Computed values

1. MgTe (space group Pmmn), (010) surface, 7.0 Å film: LAK E_vac − E_VBM 5.8 eV
2. orthorhombic sodium cadmium arsenide (NaCdAs) (space group Pnma, #62), (010)-oriented surface, t_film = 8.9 Å: HISS E_vac − E_VBM 4.3 eV